First-principles data

Sn$_{2}$O$_{3}$H$_{2}$ in R$\bar{3}$, #148 by r2SCAN+D3(BJ) -> mass density 5.260 g cm⁻³, nearest-neighbor distance averaged over all atoms 1.806 Å, lattice constant a 9.113 Å, cell parameter along the c axis 15.14 Å
LiBiS2 in R-3m by DFT (r2SCAN) -> mass density 5.435 g cm⁻³, nearest-neighbor distance averaged over all atoms 2.754 Å, lattice constant a 3.958 Å, cell parameter along the c axis 18.92 Å, average distance from the Li site to its 6 nearest neighbors 2.730 Å
CsTe$_{2}$Se$_{6}$ in R$\bar{3}$m, #166 by DFT (PBEsol) -> mass density 4.633 g cm⁻³, nearest-neighbor distance averaged over all atoms 2.730 Å, lattice constant a 9.420 Å, cell parameter along the c axis 24.12 Å, average distance from the Se site to its 2 nearest neighbors 2.592 Å
VNbTi$_{2}$S$_{8}$ in Pmmm, #47 by DFT (PBE) -> mass density 3.516 g cm⁻³, nearest-neighbor distance averaged over all atoms 2.371 Å, lattice constant a 3.350 Å, unit-cell edge length b 8.342 Å, cell parameter along the c axis 8.383 Å, average distance from the S site to its 3 nearest neighbors 2.415 Å